## amorphous In-Ga-Zn oxide (In:Ga:Zn = 3:1:2), O atom (of those within 4 Å) whose 1s level changes most at an O vacancy (charge 0)
LAK with a full core hole on r2SCAN geometries results
remark: such values missed their lab check; a learned potential made the glass; some sites may ionize in a larger cell; some sites include a lasting rearrangement of the glass
defect-induced shift of the O K-edge XANES centroid for the same atom (mean of 24 sites): -0.04 eV
lowest value over 24 sites of the oxygen K-edge X-ray absorption centroid shift, referenced to the same atom without the defect: -0.43 eV
defect-induced shift of the O K-edge XAS centroid for the same atom (highest of 24 sites): 0.37 eV
1σ spread in the O K-edge centroid shift across 24 sites: 0.21 eV
shift of the intensity-weighted mean energy of the oxygen K-edge absorption from the same atom's defect-free value, averaged across the 5 sites where the absorber is bound to 3 In and 1 Zn: 0.06 eV
O K-edge XAS centroid shift versus the same atom in the defect-free cell, averaged over 5 sites with 1 In, 1 Ga and 2 Zn neighbours: -0.09 eV

## amorphous In-Ga mixed oxide with a molar In-to-Ga ratio of 3:1, O atom (of those within 4 Å) whose 1s level changes most at an O vacancy (charge 0)
r2SCAN with a full core hole results
remark: such values missed their lab check; a learned potential made the glass; some sites may ionize in a larger cell; some sites aren't minima in HSE06; some sites include a lasting rearrangement of the glass
shift of the intensity-weighted mean energy of the oxygen K-edge absorption from the same atom's defect-free value, averaged across the 3 sites where the absorber is bound to 3 In and 1 Ga: -0.05 eV
mean O K-edge center-of-mass shift with respect to the defect-free structure at the same site, 5 sites bonded to 4 In: -0.12 eV
shift of the intensity-weighted mean energy of the oxygen K-edge absorption from the same atom's defect-free value, averaged across the 3 sites where the absorber is bound to 1 In and 2 Ga: 0.01 eV

## amorphous multicomponent oxide with In, Ga and Zn cations in a mole ratio of 1:1:2, hydroxyl's O at interstitial H (charge +1)
r2SCAN with half a core hole results
remark: such values missed their lab check; a learned potential made the glass; some sites include a lasting rearrangement of the glass
shift of the intensity-weighted mean energy of the oxygen K-edge absorption from the same atom's defect-free value, averaged across the 3 sites where the absorber is bound to 1 In and 1 Ga: 1.31 eV
O K-edge XAS centroid shift versus the same atom in the defect-free cell, averaged over 3 sites with 1 In, 1 Ga and 1 Zn neighbours: 1.47 eV
shift of the intensity-weighted mean energy of the oxygen K-edge absorption from the same atom's defect-free value, averaged across the 9 sites where the absorber is bound to 1 In and 2 Zn: 1.36 eV
mean O K-edge center-of-mass shift with respect to the defect-free structure at the same site, 3 sites bonded to 3 Zn: 1.45 eV

## amorphous In-Zn mixed oxide with a molar In-to-Zn ratio of 5:1, O atom (of those within 4 Å) whose 1s level changes most at an O vacancy (charge +2)
r2SCAN with a full core hole results
remark: such values missed their lab check; a learned potential made the glass; some sites aren't minima in HSE06; some sites include a lasting rearrangement of the glass
defect-induced shift of the O K-edge XANES centroid for the same atom (mean of 34 sites): -0.07 eV
lowest value over 34 sites of the oxygen K-edge X-ray absorption centroid shift, referenced to the same atom without the defect: -0.77 eV
defect-induced shift of the O K-edge XAS centroid for the same atom (highest of 34 sites): 0.81 eV
1σ spread in the O K-edge centroid shift across 34 sites: 0.34 eV
shift of the intensity-weighted mean energy of the oxygen K-edge absorption from the same atom's defect-free value, averaged across the 4 sites where the absorber is bound to 2 In and 1 Zn: -0.06 eV
mean O K-edge center-of-mass shift with respect to the defect-free structure at the same site, 7 sites bonded to 3 In: 0.06 eV

## amorphous multicomponent oxide with In, Ga and Zn cations in a mole ratio of 2:2:1, hydroxyl's O at interstitial H (charge +1)
LAK with a full core hole on r2SCAN geometries results
remark: such values missed their lab check; a learned potential made the glass; some sites include a lasting rearrangement of the glass
shift of the intensity-weighted mean energy of the oxygen K-edge absorption from the same atom's defect-free value, averaged across the 3 sites where the absorber is bound to 2 In and 1 Ga: 0.82 eV
shift of the intensity-weighted mean energy of the oxygen K-edge absorption from the same atom's defect-free value, averaged across the 4 sites where the absorber is bound to 2 In and 1 Zn: 0.98 eV
mean O K-edge center-of-mass shift with respect to the defect-free structure at the same site, 4 sites bonded to 3 In: 1.07 eV
shift of the intensity-weighted mean energy of the oxygen K-edge absorption from the same atom's defect-free value, averaged across the 5 sites where the absorber is bound to 1 In and 1 Ga: 1.10 eV
O K-edge XAS centroid shift versus the same atom in the defect-free cell, averaged over 4 sites with 1 In, 1 Ga and 1 Zn neighbours: 0.82 eV
shift of the intensity-weighted mean energy of the oxygen K-edge absorption from the same atom's defect-free value, averaged across the 3 sites where the absorber is bound to 1 In and 1 Zn: 0.87 eV